Computed values

Ba4TeSeS2 (P2/m); r2SCAN+rVV10; m$_{e}$*: 0.44 m_0
monoclinic LaYO$_{2}$(O$_{2}$) (Cm); r2SCAN; m$_{e}$*: 1.50 m_0
monoclinic SbAtBr$_{2}$ (C2/m); r2SCAN+rVV10; m$_{e}$*: 0.51 m_0
tetragonal Na$_{2}$AsH (I4mm); r2SCAN; m$_{e}$*: 0.22 m_0
MgNb2Co3Bi3 (Cc); r2SCAN; m$_{e}$*: 1.50 m_0
monoclinic C$_{4}$H$_{6}$ClCuN$_{10}$ (P2/c); r2SCAN+rVV10; m$_{e}$*: 9.10 m_0
monoclinic Rb$_{3}$PmTb$_{2}$Se$_{6}$ (C2/m); r2SCAN+rVV10; m$_{e}$*: 0.52 m_0
orthorhombic NaCoBr$_{3}$ (Ama2); r2SCAN+U+rVV10; m$_{e}$*: 16.00 m_0